Hf4ZrSe10 (C2/m) by PBE+D3(BJ) (remark: doubtful: the gap is so narrow that the bands may be inverted) => hole effective mass (harmonic mean over directions) 0.374 m_0